First-principles data

Within r2SCAN+rVV10, SiHCl3 adsorbed on bare bixbyite Y2O3(111) (coverage 0.52 per nm², intact) (remark: at best metastable, as a reacted form is lower in r2SCAN+rVV10) is found to have a deformation energy of the substrate of 0.87 eV, a deformation energy of the adsorbate of 2.64 eV, an interaction energy of the deformed adsorbate and surface of -5.34 eV, an Ec^nl contribution to E_ads of -0.36 eV, a change in vibrational zero-point energy (ZPE) due to adsorption of 0.03 eV and a highest-frequency harmonic mode of the adsorbate of 1750 1/cm. Within r2SCAN + one-dimensional multiphonon theory with HSE06 coupling, Si on N's site next to a vacancy of N in β-Si3N4 [P63/m] (on the N site with 3 Si neighbours at a mean 1.73 Å and the N site with 3 Si neighbours at a mean 1.74 Å, net spin 1 μB at charge +1 and 0 μB at charge 0, in a metastable form at charge 0) (remark: from an extrapolated curve; such values missed their lab check badly, and real capture can be far faster) is found to have a hole capture cross-section σp at 300 K via direct multiphonon emission, defect charge q = 0 before capture of 8.3e-16 cm². Within ωB97M-V//ωB97X-D3(BJ), the gas-phase dissociative ionization e⁻ + ZnMe(NSi2H6) → Zn(NSi2H6)⁺ + CH3 + 2 e⁻ (remark: not checked against measurements) is found to have a thermodynamic energy threshold E_thr at 0 K of 11.43 eV. [MoF2(OH)2(H2O)2] in water (octahedrally coordinated, triplet spin state) was studied in ωB97M-V/SMD//B3LYP-D4 with 12 explicit outer waters, where its total charge on the outer waters from IAO population analysis equals 0.22 e. Mn at the (10-13)[1-210] symmetric tilt grain boundary in hcp Ru (solute in place of Ru, solute density per area 2.25 nm⁻²) was studied in PBEsol + Landauer transport (remark: the same calculation in r2SCAN missed its lab check on pure metals' clean boundaries; the functionals differ widely on the added resistance; what a magnetic solute adds depends strongly on the functional; may not be converged), where its AR_↑ equals 0.688 fΩ m² and its specific resistance of the spin-down channel equals 0.752 fΩ m². Within r2SCAN+rVV10, wurtzite AlN containing 16.7 at.% gadolinium relative to total cations ((0001) film, -3% biaxial strain, one Al40Gd8N48 SQS) (remark: this method missed its lab check) is found to have a high-frequency dielectric constant perpendicular to the c axis of 4.84 and an optical dielectric constant along the c-axis of 5.02. Mg-doped rutile TiO2 with 1 Mg replacing Ti and 1 O vacancy per 8 formula units (most energetically favorable configuration examined, (110) film with 0% biaxial misfit strain, symmetry Cm, ideal rutile parent-cell axes a ≤ b, constant-strain monodomain response at 0 K) was studied in LDA (remark: the same calculation in r2SCAN+rVV10 missed its lab check; for one orientation of the dopants; the cell is polar, so this may be a frozen ferroelectric's response; r2SCAN+rVV10 missed a lab check of how strain shifts anatase's soft mode; undoped rutile TiO2 comes out much too soft), where its induced polarization along the film normal at E = 1 MV/cm (softer bias polarity) equals 6.19 μC cm⁻² and its electrostatic energy density stored at 1 MV/cm in the dielectrically softer direction along the film normal equals 3.16 J/cm³. the splitting of a free [InBr3]2 molecule into two separate InBr3 monomers was studied in B2GP-PLYP-D3(BJ)//ωB97X-D3(BJ) (remark: not checked against measurements), where its bond dissociation energy at 0 K equals 1.34 eV. The reaction SiHCl(g) → SiHCl* (addition to dangling bonds; the Si atom bridges the two sites) at an atom of a step's edge and the lower terrace's nearest (bare Si and bare C) on otherwise hydrogen-covered (000-1) face of 4H-SiC with bilayer steps (cell cross-section 2.62 nm² parallel to the surface) was studied in r2SCAN+rVV10, where its change in the product's energy relative to the separated reactants on including ZPE equals 0.14 eV. The adsorbed product of the step MoOCl4 → MoOCl3* + Cl* on bare Mo(110) (coverage 0.89 per nm²) was studied in r2SCAN on r2SCAN+rVV10 geometries (remark: the product may have lower forms), where its post-adsorption work function φ equals 4.72 eV. Within r2SCAN+rVV10, Y-Ta co-doped m-Hf0.5Zr0.5O2 (P21/c), 6.25 cat% Y and 6.25 cat% Ta (polar-phase (001) in-plane lattice, ε∥ = 0%, this phase in its lowest-energy epitaxial orientation, single quasirandom Hf14Zr14Y2Ta2O64 supercell) is found to have a mass density of 8.023 g/cm3 and an effective IR-active phonon frequency of 343 1/cm. Within r2SCAN+rVV10//rev-vdW-DF2, the decomposition SiHF* → SiH* + F* over Si-terminated IrSi(011), indexed with b < a < c (remark: the same calculation in rev-vdW-DF2 missed its lab check) is found to have an ETS − EIS, with the adsorbed reactant as initial state of 0.45 eV. Within RPBE, diffusion of the Mo vacancy along the (211) twin boundary in C11b MoSi2 (remark: not checked against measurements) is found to have a segregation energy relative to the same defect in bulk MoSi2 (negative = favourable) of -0.59 eV. Ni(acac)2 → Ni(CH3C(O)CHC(CH2)O)(acac) + H (all species adsorbed on Ni(111)) (acac: acetylacetonate) was studied in harmonic transition-state theory on r2SCAN+rVV10//rev-vdW-DF2 (remark: the same calculation in rev-vdW-DF2 missed its lab check on barriers), where its log10 of the reaction probability per incident gas molecule at 300 °C equals 0.0. Within ωB97M-V//ωB97X-D3(BJ), gaseous HfF2Cl2 (name: dichlorodifluorohafnium) (remark: not checked against measurements) is found to have a vertical ionization potential of 12.30 eV, an IE_ad of 11.57 eV, an adiabatic electron affinity of 0.83 eV and a vertical photodetachment energy of the anion of 2.32 eV. Within RPBE//PBE0-D3(BJ), the gas-phase reaction CH3NC(CH3)NCH2 → CH3CNCH3 + CH2N (remark: not checked against measurements) is found to have a molar reaction enthalpy at 298 K of 262.4 kJ mol⁻¹. the reaction 1/2 [RhCl(PF3)2]2(g) → Rh(s) + 2 PF3(g) + 1/2 Cl2(g) was studied in rev-vdW-DF2 (remark: this method missed its lab check, putting depositions too far uphill), where its electronic reaction energy ΔEr equals 1.91 eV, its ΔG_rxn (200 °C, each gas at 1 bar) equals 0.26 eV, its ΔG_rxn (300 °C, each gas at 1 bar) equals -0.05 eV and its ΔG_rxn (400 °C, each gas at 1 bar) equals -0.36 eV. a Pca2_1 Hf0.5Zr0.5O2 (011) slab in vacuum (8 cation layers) (polar axis c, Hf and Zr in alternate planes, with 1 × (O replaced by N on the positive face and O replaced by F on the negative face) per 37 Å² cell) was studied in r2SCAN+rVV10 (remark: not checked against measurements), where its effective coordination number CN_eff for cation plane 7, starting from the surface with positive polarization charge equals 6.8 and its effective coordination number CN_eff for cation plane 8, starting from the surface with positive polarization charge equals 5.3. the gas-phase abstraction reaction of TaF5 with CH3 to give TaF4 and CH3F was studied in PW6B95-D3(BJ)//ωB97X-D3(BJ) (remark: the same calculation in ωB97M-V missed its lab check on activation energies; strong spin-orbit coupling is left out), where its enthalpy of the doublet transition state relative to the separated reactants at 298 K equals 127.7 kJ mol⁻¹. Within r2SCAN+rVV10, the initially bare monoclinic ZrO2 (-111) surface at a HCl coverage of 10.5 nm⁻² (simulation cell with a 1.33 nm² cross-section parallel to the surface) (remark: a rebuilt layer, which a real surface needn't reach) is found to have a number of broken back bonds per cell of 6. Within r2SCAN+rVV10, the reaction Si-O + HF → Si-F + H-O of one molecule with one Si-O bond in amorphous SiO2 structure of typical density obtained via bond-switching moves (before the reactant molecule is introduced, at a 1.62 Å bond chosen as representative, target Si bound to 4 O, leaving-group O shared by 2 Si with a bridging angle of 157°) (remark: the glass is a bond-switching model) is found to have a Bader effective charge of the Si being attacked of 3.27 e and a partial charge (Bader) on the leaving O of -1.65 e. a (121) twin boundary in NiSi with the MnP structure was studied in r2SCAN, where its r_void,max (void center to nearest nucleus) equals 2.08 Å. the SiCl4/Cu(111) adsorption system was studied in rev-vdW-DF2 (remark: this method missed its lab check), where its E_ads (negative if bound) equals -0.38 eV and its reaction energy to form it from the gases HCl, SiH4 and H2 equals -3.54 eV. the reaction Al(CH3)I2* → AlI2* + CH3* on Al-terminated θ-CuAl2(001) was studied in r2SCAN+rVV10//rev-vdW-DF2 (remark: the same calculation in rev-vdW-DF2 missed its lab check), where its ETS − EIS, with the adsorbed reactant as initial state equals 0.58 eV and its saddle-point energy with respect to the gaseous reactant equals -1.32 eV.